{"formula": "SnRe₃Ge₂", "sg": "P6/mmm", "xc": "PBEsol+SOC", "remark": "doubtful", "density of states within about 0.2 eV of the Fermi level [states/eV per atom]": 0.888}
{"formula": "AuCsTe", "sg": "Cmcm", "xc": "r2SCAN0", "calculated band gap [eV]": 3.4}
{"formula": "MoZnN₂", "sg": "P6₃/mmc", "xc": "SevenNet-0 (machine-learned potential)", "bulk modulus [GPa]": 359}
{"formula": "WZnMgCaO₆", "sg": "R3", "xc": "r2SCAN", "density [g/cm³]": 5.906, "mean distance to the nearest neighbour [Å]": 1.977, "lattice constant a [Å]": 5.273, "lattice constant c [Å]": 14.35, "mean distance from Zn to its 3 nearest neighbours [Å]": 2.073, "mean distance from Mg to its 3 nearest neighbours [Å]": 1.978}